compound & space group & functional & result \\
\hline
orthorhombic AlFe$_2$YSr$_2$O$_7$ & Ima2, no. 46 & r²SCAN+U & Y 4d PDOS per atom integrated over occupied states 1.2; occupied Y 4d band center relative to the valence band maximum -4.20 eV; Fe 3d PDOS per atom integrated over occupied states 6.2; occupied Fe 3d band center relative to the valence band maximum -3.71 eV; Al 3p PDOS per atom integrated over occupied states 0.7; occupied Al 3p band center relative to the valence band maximum -5.17 eV \\
K2NiPd3F12 & P1 & r²SCAN+U & F 2p PDOS per atom integrated over occupied states 5.6; occupied F 2p band center relative to the valence band maximum -4.45 eV \\
LaMgAuIn & F-43m & DFT-r2SCAN & In 5s PDOS per atom integrated over occupied states 1.3; normalized first moment of the occupied In 5s projected density of states about E$_F$ -5.54 eV; In 5p PDOS per atom integrated over occupied states 2.5; normalized first moment of the occupied In 5p projected density of states about E$_F$ -1.97 eV \\
Rb2(OH)I & P21/m & r²SCAN+rVV10 & Rb 4p PDOS per atom integrated over occupied states 6.0; occupied Rb 4p band center relative to the valence band maximum -9.45 eV; O 2p PDOS per atom integrated over occupied states 5.3; occupied O 2p band center relative to the valence band maximum -1.13 eV; H 1s PDOS per atom integrated over occupied states 0.3; occupied H 1s band center relative to the valence band maximum -3.94 eV \\
orthorhombic SrBr$_2$ & Pnma, no. 62 & r²SCAN+rVV10 & Br 4p PDOS per atom integrated over occupied states 5.8; occupied Br 4p band center relative to the valence band maximum -1.16 eV \\
C17H12Cl2N2O2Pb & P-1 & r²SCAN+rVV10 & N 2p PDOS per atom integrated over occupied states 3.6; occupied N 2p band center relative to the valence band maximum -4.52 eV; H 1s PDOS per atom integrated over occupied states 0.7; occupied H 1s band center relative to the valence band maximum -6.01 eV; Pb 6s PDOS per atom integrated over occupied states 1.9; occupied Pb 6s band center relative to the valence band maximum -5.36 eV \\
Sr3Ag2Au3 & Cmcm & DFT-r2SCAN & Ag 4d PDOS per atom integrated over occupied states 9.9; normalized first moment of the occupied Ag 4d projected density of states about E$_F$ -4.94 eV; Au 5d PDOS per atom integrated over occupied states 9.9; normalized first moment of the occupied Au 5d projected density of states about E$_F$ -4.52 eV \\
Rb3Nd2TbS6 & C2/m & r²SCAN+rVV10 & Rb 4p PDOS per atom integrated over occupied states 6.0; occupied Rb 4p band center relative to the valence band maximum -9.99 eV; Nd 5d PDOS per atom integrated over occupied states 1.8; Tb 5d PDOS per atom integrated over occupied states 1.8; S 3p PDOS per atom integrated over occupied states 4.9; occupied S 3p band center relative to the valence band maximum -1.27 eV \\
Ba4SrF10 & I4/m & DFT-r2SCAN & Ba 5p PDOS per atom integrated over occupied states 5.9; occupied Ba 5p band center relative to the valence band maximum -8.05 eV; F 2p PDOS per atom integrated over occupied states 5.8; occupied F 2p band center relative to the valence band maximum -0.65 eV \\
CePaN2 & R-3m & DFT-r2SCAN & Pa 5f PDOS per atom integrated over occupied states 1.5; normalized first moment of the occupied Pa 5f projected density of states about E$_F$ -2.20 eV; N 2p PDOS per atom integrated over occupied states 3.8; normalized first moment of the occupied N 2p projected density of states about E$_F$ -3.77 eV \\
D022-TiGa3 & I4/mmm & DFT-r2SCAN & Ti 3d PDOS per atom integrated over occupied states 3.1; normalized first moment of the occupied Ti 3d projected density of states about E$_F$ -1.58 eV; Ga 4s PDOS per atom integrated over occupied states 1.0; normalized first moment of the occupied Ga 4s projected density of states about E$_F$ -6.33 eV; Ga 4p PDOS per atom integrated over occupied states 2.1; normalized first moment of the occupied Ga 4p projected density of states about E$_F$ -3.91 eV \\
rhombohedral Be$_3$Ti & R$\bar{3}$m, no. 166 & DFT-r2SCAN & Ti 3d PDOS per atom integrated over occupied states 2.7; normalized first moment of the occupied Ti 3d projected density of states about E$_F$ -1.45 eV \\
orthorhombic GaCuFrF$_6$ & Imma, no. 74 & DFT-r2SCAN & F 2p PDOS per atom integrated over occupied states 5.6; occupied F 2p band center relative to the valence band maximum -4.25 eV \\
monoclinic C$_6$H$_4$Au$_2$Cl$_6$N$_2$S$_2$ & C2/c, no. 15 & r²SCAN+rVV10 & H 1s PDOS per atom integrated over occupied states 0.6; occupied H 1s band center relative to the valence band maximum -6.80 eV; S 3p PDOS per atom integrated over occupied states 3.6; occupied S 3p band center relative to the valence band maximum -3.65 eV; Cl 3p PDOS per atom integrated over occupied states 5.4; occupied Cl 3p band center relative to the valence band maximum -1.86 eV \\
cubic PtCoZrSc & F$\bar{4}$3m, no. 216 & DFT-r2SCAN & Pt 5d PDOS per atom integrated over occupied states 8.9; normalized first moment of the occupied Pt 5d projected density of states about E$_F$ -4.41 eV \\
triclinic Re$_3$FeLa$_5$O$_{16}$ & P$\bar{1}$, no. 2 & r²SCAN+U & La 5d PDOS per atom integrated over occupied states 1.1; occupied La 5d band center relative to the valence band maximum -4.99 eV; La 4f PDOS per atom integrated over occupied states 0.2; occupied La 4f band center relative to the valence band maximum -3.93 eV; Fe 3d PDOS per atom integrated over occupied states 6.1; occupied Fe 3d band center relative to the valence band maximum -4.04 eV \\
monoclinic PdNi$_3$TiZr$_2$As$_4$ & Pm, no. 6 & DFT-r2SCAN & Pd 4d PDOS per atom integrated over occupied states 9.1; normalized first moment of the occupied Pd 4d projected density of states about E$_F$ -4.01 eV; As 4s PDOS per atom integrated over occupied states 1.6; normalized first moment of the occupied As 4s projected density of states about E$_F$ -12.22 eV; As 4p PDOS per atom integrated over occupied states 3.8; normalized first moment of the occupied As 4p projected density of states about E$_F$ -4.38 eV \\
orthorhombic Sr$_2$Li$_3$Br$_7$ & Cmc2$_1$, no. 36 & r²SCAN+rVV10 & Br 4p PDOS per atom integrated over occupied states 5.8; occupied Br 4p band center relative to the valence band maximum -1.55 eV \\
NdNiP & P63/mmc & DFT-r2SCAN & Nd 5d PDOS per atom integrated over occupied states 2.2; normalized first moment of the occupied Nd 5d projected density of states about E$_F$ -2.77 eV; Ni 3d PDOS per atom integrated over occupied states 8.9; normalized first moment of the occupied Ni 3d projected density of states about E$_F$ -1.92 eV; P 3p PDOS per atom integrated over occupied states 3.9; normalized first moment of the occupied P 3p projected density of states about E$_F$ -3.66 eV \\
orthorhombic MoLaO$_4$ & Cmcm, no. 63 & r²SCAN+U & O 2p PDOS per atom integrated over occupied states 4.8; occupied O 2p band center relative to the valence band maximum -3.92 eV \\
orthorhombic Ag$_2$K$_3$F$_7$ & Ccce, no. 68 & DFT-r2SCAN & K 3p PDOS per atom integrated over occupied states 6.0; normalized first moment of the occupied K 3p projected density of states about E$_F$ -12.32 eV; Ag 4d PDOS per atom integrated over occupied states 9.3; normalized first moment of the occupied Ag 4d projected density of states about E$_F$ -2.95 eV; F 2p PDOS per atom integrated over occupied states 5.7; normalized first moment of the occupied F 2p projected density of states about E$_F$ -3.74 eV \\
Ba6Ag5Au & Cmmm & DFT-r2SCAN & Ba 5p PDOS per atom integrated over occupied states 6.0; normalized first moment of the occupied Ba 5p projected density of states about E$_F$ -14.39 eV; Ag 4d PDOS per atom integrated over occupied states 9.9; normalized first moment of the occupied Ag 4d projected density of states about E$_F$ -4.91 eV; Au 5d PDOS per atom integrated over occupied states 9.9; normalized first moment of the occupied Au 5d projected density of states about E$_F$ -4.48 eV \\
tetragonal In$_2$BiTe$_4$ & I4/m, no. 87 & r²SCAN+rVV10 & Bi 6s PDOS per atom integrated over occupied states 2.0; occupied Bi 6s band center relative to the valence band maximum -10.23 eV; Bi 6p PDOS per atom integrated over occupied states 2.7; occupied Bi 6p band center relative to the valence band maximum -2.07 eV; In 5s PDOS per atom integrated over occupied states 1.1; occupied In 5s band center relative to the valence band maximum -5.61 eV \\
orthorhombic SnBa$_3$Br$_2$ & Immm, no. 71 & r²SCAN+rVV10 & Ba 5p PDOS per atom integrated over occupied states 5.9; normalized first moment of the occupied Ba 5p projected density of states about E$_F$ -14.43 eV; Sn 5s PDOS per atom integrated over occupied states 1.7; normalized first moment of the occupied Sn 5s projected density of states about E$_F$ -6.17 eV; Sn 5p PDOS per atom integrated over occupied states 4.5; normalized first moment of the occupied Sn 5p projected density of states about E$_F$ -0.74 eV \\
GaTa2V2Se8 & Imm2 & DFT-r2SCAN & Ga 4s PDOS per atom integrated over occupied states 1.1; occupied Ga 4s band center relative to the valence band maximum -7.82 eV; Ga 4p PDOS per atom integrated over occupied states 1.7; Ta 5d PDOS per atom integrated over occupied states 3.8; V 3d PDOS per atom integrated over occupied states 3.8; occupied V 3d band center relative to the valence band maximum -1.53 eV \\
AuRhSnS3 & Cmcm & DFT-r2SCAN & Sn 5p PDOS per atom integrated over occupied states 2.1; S 3p PDOS per atom integrated over occupied states 4.5; normalized first moment of the occupied S 3p projected density of states about E$_F$ -3.81 eV \\
FrAgGeF6 & P312 & DFT-r2SCAN & F 2p PDOS per atom integrated over occupied states 5.6; occupied F 2p band center relative to the valence band maximum -3.77 eV \\
orthorhombic Ga$_2$PdHf & Pnma, no. 62 & DFT-r2SCAN & Ga 4p PDOS per atom integrated over occupied states 2.3; normalized first moment of the occupied Ga 4p projected density of states about E$_F$ -3.90 eV \\
monoclinic ordered TlTe$_{0.5}$Se$_{1.5}$ & C2/c, no. 15 & r²SCAN+rVV10 & Tl 6s PDOS per atom integrated over occupied states 1.9; normalized first moment of the occupied Tl 6s projected density of states about E$_F$ -4.70 eV; Tl 6p PDOS per atom integrated over occupied states 1.1; Te 5s PDOS per atom integrated over occupied states 1.9; normalized first moment of the occupied Te 5s projected density of states about E$_F$ -11.99 eV; Te 5p PDOS per atom integrated over occupied states 3.3 \\
orthorhombic InRhYb & Pnma, no. 62 & DFT-r2SCAN & In 5s PDOS per atom integrated over occupied states 1.0; normalized first moment of the occupied In 5s projected density of states about E$_F$ -6.10 eV; In 5p PDOS per atom integrated over occupied states 1.9; normalized first moment of the occupied In 5p projected density of states about E$_F$ -2.81 eV \\
tetragonal In$_5$Cu & I4/mcm, no. 140 & DFT-r2SCAN & Cu 3d PDOS per atom integrated over occupied states 9.7; normalized first moment of the occupied Cu 3d projected density of states about E$_F$ -3.40 eV; In 5s PDOS per atom integrated over occupied states 1.2; normalized first moment of the occupied In 5s projected density of states about E$_F$ -5.09 eV; In 5p PDOS per atom integrated over occupied states 1.9; normalized first moment of the occupied In 5p projected density of states about E$_F$ -3.69 eV \\
monoclinic TiAcO$_2$N & P2$_1$, no. 4 & DFT-r2SCAN & O 2p PDOS per atom integrated over occupied states 4.8; occupied O 2p band center relative to the valence band maximum -3.42 eV; N 2p PDOS per atom integrated over occupied states 4.0; occupied N 2p band center relative to the valence band maximum -2.04 eV \\